crystal & space group & system & functional & remark & result \\
\hline
orthorhombic diantimony trisulfide & - & gold replacing antimony, Wyckoff 4c, CN = 6 (S), d_avg = 2.84 Å & G0W0@r2SCAN + r2SCAN+rVV10 relaxation energies & spin-orbit coupling matters here, and is left out; less sure for a partly filled d or f shell; not converged with the cell's size; not checked against measurements & E(0/2-) - E_VBM 0.79 eV \\
amorphous indium-gallium oxide (1:2 In:Ga) & - & Ga atom (bonded to 5 O; 3.96 Å from the defect) at an O vacancy holding two H (charge 0; as two H on metals; the missing O was bonded to 3 Ga; nearest metals Ga at 1.9 Å, Ga at 2.3 Å, Ga at 2.7 Å, Ga at 3.0 Å and Ga at 3.3 Å) & r2SCAN & not checked against measurements; a learned potential made the glass; includes a lasting rearrangement of the glass; with the core hole its sign may differ & ΔEB(Ga 1s, initial state) with respect to the pristine-film Ga average -0.01 eV; initial-state ΔBE(Ga 1s) vs. the same atom without the defect -0.04 eV \\
excess helium atom in a-MoN & - & in one cell, at the highest saddle of the easiest endless path, with nearby atoms Mo 1.89, N 1.92, N 2.14, N 2.16, Mo 2.19, Mo 2.30, Mo 2.32 Å away & r2SCAN & a learned potential made the glass; no mode is imaginary here, as the unstable one also moves the host & frequency of the lowest of three localized He vibrations with the host held fixed 495 1/cm; ν2 of He (fixed host, ν1 ≤ ν2 ≤ ν3) 538 1/cm; helium vibrational wavenumber in the fixed host (highest of three modes) 912 1/cm \\
OH-terminated α-cristobalite SiO2(101) with 4.9 single Si-OH groups per nm² & - & band of the Si-O stretch of OH bonded to Si (mixed with the bend of OH bonded to Si; motion of the slab's own bonds; the lower in wavenumber of 2 such; 2 modes per cell) at the reacting site before the step O-MoCl4* + BEt3 → O-MoEtCl3* + BEt2Cl (earlier: MoCl5 binds at O-H and loses Cl as HCl), lateral cell size 1.6 nm² & r2SCAN+rVV10 & - & d_avg of the bonds involved in the stretching mode 1.627 Å; longitudinal Cartesian force constant between the bonded atoms 26.6 eV/Å²; assigned motion's contribution to the vibrational band 54 % \\
C-type yttrium sesquioxide & - & oxygen vacancy neighboring hafnium replacing yttrium, minimum-energy configuration at every charge state & HSE06 & not checked against measurements & E(+/0) - E_VBM 5.07 eV; pressure derivative of the (+1/0) level position above the valence-band maximum 11 meV/GPa; pressure coefficient of EC − ε(+1/0) 18 meV/GPa \\
polar orthorhombic (Pca21) ZrO2 with Ho on 6.25% of the cation sites and compensating vacancies on 1.56% of the O sites & - & stress-free, one quasi-random Zr30Ho2O63 cell, uniform polarization reversal with oxygen crossing the cation planes, through Pbcm & LDA & the same calculation in r2SCAN+rVV10 missed its lab check; real films switch at far lower fields & forward intrinsic coercive field (maximum-slope estimate from the switching path) 16.1 MV/cm; intrinsic coercive field from the maximum slope of the switching path, backward 14.7 MV/cm \\
hydroxyl-covered (0001) face of alpha-Al2O3 with 15.3 bridged OH groups/nm² & - & band of the antisymmetric deformation of CH3 bonded to Si (6 modes per cell) at the reacting site before the step O-SiMe3* + ZnEt2 → O-ZnEt* + SiMe3Et (earlier: SiMe3(NMe2) binds at O-H and loses NMe2 as HNMe2), lateral cell size 1.4 nm² & r2SCAN+rVV10 & not checked against measurements & infrared band strength per cell for out-of-plane polarisation 9.8 km/mol \\
tetragonal strontium titanium trioxide & - & titanium vacancy, spin magnetic moments of 1 and 0 μB in charge states -1 and -2, respectively, metastable in charge state -2 & HISS & one charge is never the lowest (negative U); depends on the cell's size; may include a distortion of the host itself; such values missed their lab check & vertical emission energy for radiative capture of an electron by the defect in charge state -1 0.17 eV; vertical photoionisation energy for electron release from charge state -2 3.33 eV; Eem^vert (h⁺ capture, initial q = -2) 0.73 eV; vertical optical ionization energy, hole to the valence band, initial charge state -1 3.89 eV \\
Pb replacing Au at the Σ7 (321)[-111] symmetrical tilt grain boundary in face-centred cubic Au & - & GB coverage of one Pb atom per 0.32 nm², uniaxial strain along the GB normal at 0 K with no lateral strain, 44-site bicrystal supercell, shortest dimension 5.1 Å, 12 Å between GBs, zero strain at the solute-free bicrystal length, positive in tension & PBEsol & - & stress along the loading direction at 0% strain -4.0 GPa; stress along the loading direction at 3% strain 1.7 GPa; stress along the loading direction at 6% strain 5.9 GPa; stress along the loading direction at 9% strain 8.3 GPa; stress along the loading direction at 12% strain 9.3 GPa \\
gaseous TiCl3(NEt2) & - & name: trichloro(diethylamido)titanium & G0W0@ωB97X-D3(BJ)//ωB97X-D3(BJ) & not checked against measurements & BE of occupied level 1 (levels counted from the highest, degeneracies grouped) 9.6 eV; BE of occupied level 2 (levels counted from the highest, degeneracies grouped) 11.2 eV; BE of occupied level 3 (levels counted from the highest, degeneracies grouped) 11.4 eV; BE of occupied level 4 (levels counted from the highest, degeneracies grouped) 11.7 eV; BE of occupied level 5 (levels counted from the highest, degeneracies grouped) 11.8 eV; BE of occupied level 6 (levels counted from the highest, degeneracies grouped) 12.2 eV \\
B3 (zinc blende) AlN containing 6.25 at.% substitutional Ca (cation-site basis) and 2.08% compensating V_N (N-site basis) & - & 0 GPa, Al45Ca3N47 quasirandom supercell, single configuration & r2SCAN+rVV10 & - & mean Al charge state from Bader partitioning, positive for electron loss 2.48 e; mean Ca charge state from Bader partitioning, positive for electron loss 1.39 e; mean N charge state from Bader partitioning, positive for electron loss -2.47 e \\
gaseous HfCpF3 & - & name: (cyclopentadienyl)trifluorohafnium & binary-encounter-Bethe (BEB) theory on G0W0 levels//ωB97X-D3(BJ) & not checked against measurements & total ionization cross section at an incident electron energy of 10 eV 0.00608 Å²; total ionization cross section at an incident electron energy of 12 eV 0.519 Å²; total ionization cross section at an incident electron energy of 15 eV 1.47 Å²; total ionization cross section at an incident electron energy of 20 eV 4.97 Å²; total ionization cross section at an incident electron energy of 30 eV 10.6 Å²; total ionization cross section at an incident electron energy of 50 eV 15.9 Å² \\
magnesium monoxide & Fm-3m & diffusion of magnesium-site cadmium via magnesium vacancies, path: the lowest for long-range travel, charge -2 & HSE06 & not checked against measurements & ΔP_min, lowest principal value of the transition-state elastic dipole tensor less the orientational average of the ground-state one (P > 0 for expansion) -1.0 eV; middle eigenvalue of ΔP = P_saddle − ⟨P_ground state⟩, with ⟨ ⟩ the average over orientations (positive for lattice expansion) 2.6 eV; largest principal value of the saddle-point elastic dipole tensor relative to the orientationally averaged ground-state dipole tensor (positive for lattice expansion) 15.6 eV \\
O vacancy near the Al2O3/Ga-terminated GaAs(001) interface & - & 0.1 Å into the amorphous Al2O3 from interface 2, the lower cation-terminated (001) face of GaAs against Al2O3, at a site bonded to 1 Al + 2 Ga & TASK & one site in one model; one charge is only metastable; the same calculation in HSE06 missed its lab check & +1/0 CTL relative to the GaAs VBM -0.36 eV; -1/-2 CTL relative to the GaAs VBM 1.79 eV \\
4H-carborundum & - & vanadium replacing silicon neighboring magnesium replacing silicon, 4H polytype, charge -1, Cs symmetry, local vibrational mode: the 5th highest of 5, mostly of atoms other than the defect's Mg, in a phonon gap & r2SCAN & the structure may be metastable in r2SCAN & squared amplitude of the normalized mass-weighted eigenvector on a C atom 2.13 Å from the defect Mg 0.51; squared amplitude of the normalized mass-weighted eigenvector on a nearby Si atom (larger value of 2 such atoms) 0.09; squared amplitude of the normalized mass-weighted eigenvector on a nearby Si atom (smaller value of 2 such atoms) 0.09; fraction of the mode's kinetic energy localized on the defect's Mg atom 0.03; mode KE fraction on one nearby V 0.02; mode KE fraction on one nearby C 0.02 \\
orthorhombic HfO2(100) on amorphous SiO2 & - & O atom (bonded to 1 H at 0.96 Å, 1 Si at 1.67 Å and 1 Hf at 2.30 Å; bonded to the added H; 0.9 Å into the amorphous SiO2 from the interface) at interstitial H (charge +1; 1.4 Å into the amorphous SiO2 from the interface) in a stack & HSE06 & one small model of the interface & IAO atomic charge of oxygen in the electronic ground state -0.78 e \\
wurtzite AlN & P63mc & Se on N's site, charge 0, spin 1/2, about Cs symmetry, nucleus: Al with 4 N at 1.86 to 1.90 Å, 4.96 Å from the atom with the most spin, mean of 2 alike & r2SCAN on HSE06 geometries & the sign means little, as η is near 1 & ²⁷Al quadrupolar coupling constant 2.25 MHz \\
amorphous Ga-Zn oxide (Ga:Zn = 2:1) & - & Ga atom (bonded to 4 O; 2.93 Å from the defect) at an O vacancy with one H 4.1 Å away (charge -1; as H on metal; the missing O was bonded to 2 Ga and 1 Zn; the metals nearest to the vacant site are Zn at 1.3 Å, Ga at 1.4 Å, Ga at 2.5 Å, Ga at 3.3 Å and Ga at 3.7 Å) & LAK on r2SCAN geometries & such values missed their lab check; a learned potential made the glass; metals trap two of the electrons; includes a lasting rearrangement of the glass & ⁷¹Ga C_Q 17.4 MHz \\
amorphous indium-gallium oxide (2:1 In:Ga) & - & O atom (bonded to 3 In and 1 Ga at 1.94 to 2.36 Å), no defects, quench #4 & r2SCAN & such values missed their lab check; a learned potential made the glass & ¹⁷O quadrupole coupling C_Q (eQV_zz/h) 3.45 MHz; η (EFG) 0.51 \\
Co substituting for Al at the coincidence interface of NiAl(110) with Ta-terminated WC-type TaN(0001) & - & substituting on the most compressed Al site, one solute atom per 1.51 nm², matched at 13:20 surface cells, rotated by 16.1°, TaN strained by 1.5% and -0.6% & r2SCAN & not checked against measurements; an idealized interface, with no sites tried inside the TaN & segregation energy from substitutional solution in the NiAl bulk (negative when the solute is bound) -0.26 eV \\
gaseous TaCl5(PMe3) & - & name: pentachloro(trimethylphosphine)tantalum & G0W0@ωB97X-D3(BJ)//ωB97X-D3(BJ) & not checked against measurements & BE of occupied level 13 (levels counted from the highest, degeneracies grouped) 16.2 eV; BE of occupied level 14 (levels counted from the highest, degeneracies grouped) 18.8 eV; BE of occupied level 15 (levels counted from the highest, degeneracies grouped) 23.3 eV; BE of occupied level 16 (levels counted from the highest, degeneracies grouped) 24.2 eV; BE of occupied level 17 (levels counted from the highest, degeneracies grouped) 24.6 eV; BE of occupied level 18 (levels counted from the highest, degeneracies grouped) 24.9 eV \\
amorphous phase of CaMgSi2O6 & - & reaction Ca-O + H2 → Ca-H + H-O of one molecule with one Ca-O bond, at one 2.45 Å bond picked for a low product, with the attacked Ca bonded to 5 O, and the leaving O to 1 Si, 1 Mg and 1 Ca at angles of 98° and 137° to the bond & r2SCAN on r2SCAN+rVV10 geometries & barely checked against measurements; a learned potential made the glass; other bonds change too; probably about 0.2 eV too low, to judge by coupled cluster on molecules; the search is unsure in glasses with a metal & saddle-point energy (isolated molecule + pristine glass taken as zero) 1.27 eV \\
modified H:Si(110), 1 ML H on top Si sites plus 4.8 H per nm² & - & recoil ejection of H from the surface, 1.25 nm² slab at 0 K, outermost H launched along the outward normal, 1 bond to substrate Si & r2SCAN & this method missed its lab check on differences between elements' cohesive energies & frozen-geometry removal energy E_rem of neutral H 3.81 eV \\
N_O defect near the interface between amorphous Al2O3 and the amorphous InGaZnO4 beneath it & - & interface 2, depth 1.8 Å into a-InGaZnO4, CN(In) = 2, CN(Zn) = 2 & HSE06 & one site in one model; shallow levels aren't counted; includes a wider rearrangement of the stack; a more oxidized form may be more stable & most stable defect charge state with the Fermi energy at the amorphous InGaZnO4 valence-band edge 5 e; stable charge state with the Fermi level at the conduction band minimum of a-InGaZnO4 -1 e \\